Calculated properties

thermal ALD of CoSi on Co/Si-terminated CoSi(100) from CoCp(CO)2, then SiHCl3, then H2, doses: 10 Pa for 2 s then 100 Pa for 10 s then 100 Pa for 10 s, with 5 s purges / a mean-field microkinetic model on rev-vdW-DF2 (worse than guessing on published processes) (remark: this model missed its lab check; growth from the precursor alone may be false; the model has no sink for the precursor's carbon, so any that stays limits growth; some by-products' volatility is assumed; self-limited growth) / net per-cycle Co growth at 400 °C: 4.2 atoms/nm² / net per-cycle Si growth at 400 °C: 4.2 atoms/nm²